| Crystal | Space group | Functional | Static relative permittivity |
|---|---|---|---|
| Cs<sub>2</sub>SiF<sub>6</sub> | Fm-3m | DFT-r2SCAN | 4.9 |
| Ba4OBr6 | P63mc | r2SCAN and r2SCAN+rVV10 | 7.8 |
| MoSeS | P-6m2 | r2SCAN and r2SCAN+rVV10 | 12.7 |
| AgInTeS | Cc | r2SCAN and r2SCAN+rVV10 | 11.3 |
| Fe<sub>4</sub>O<sub>5</sub> | Cmcm | r2SCAN+U and HSE06 | 23.2 |
| Zn(NH<sub>3</sub>)CO<sub>3</sub> | Pna2<sub>1</sub> | r2SCAN and r2SCAN+rVV10 | 4.8 |
| Mg<sub>3</sub>WO<sub>6</sub> | R-3 | DFT-r2SCAN | 19.7 |
| half-Heusler NbRuSb | - | DFT-r2SCAN | 34.9 |